| formula | theory | remark | surface-diffusion hop rate per path, lowest-barrier direction, 25 °C [s⁻¹] | surface-diffusion hop rate per path, lowest-barrier direction, 100 °C [s⁻¹] | surface-diffusion hop rate per path, lowest-barrier direction, 250 °C [s⁻¹] | surface-diffusion hop rate per path, lowest-barrier direction, 400 °C [s⁻¹] |
|---|---|---|---|---|---|---|
| isolated Re adatom on clean β-Mo2N(001) | transition-state theory on RPBE with rev-vdW-DF2's prefactor | the same calculation in r2SCAN+rVV10 missed its lab check on barriers; the adatom is metastable, as it's lower once it enters or rearranges the surface; functionals disagree on its spin | 2.9e-06 | 0.0097 | 100 | 17000 |
| one Zr atom adsorbed on θ-TaN(0001) with NH occupying every site of the next N layer | transition-state theory on RPBE | the same calculation in r2SCAN+rVV10 missed its lab check on barriers; it has partly or wholly broken a bond of the surface; an idealized termination; the prefactor is assumed, and may be tenfold off | 2.1e-12 | 2.2e-07 | 0.12 | 200 |